Calculated properties

Calculations on InY6S4 [Cmcm] with r2SCAN yield a mean Bader effective charge Q_B of Y of 1.56 e, a mean Bader effective charge Q_B of In of -2.19 e and a mean Bader effective charge Q_B of S of -1.74 e. With r2SCAN, we obtain for Sn2Cu9Sc [R-3m] a mean Bader effective charge Q_B of Sc of 1.65 e, a mean Bader effective charge Q_B of Cu of -0.23 e and a mean Bader effective charge Q_B of Sn of 0.20 e. Calculations on Y4N2S3 [C2/m] with r2SCAN yield a mean Bader effective charge Q_B of Y of 2.01 e, a mean Bader effective charge Q_B of N of -1.84 e and a mean Bader effective charge Q_B of S of -1.45 e. With r2SCAN, we obtain for NiIr2Pt [I-4m2] a mean Bader effective charge Q_B of Ni of 0.40 e, a mean Bader effective charge Q_B of Ir of -0.05 e and a mean Bader effective charge Q_B of Pt of -0.29 e.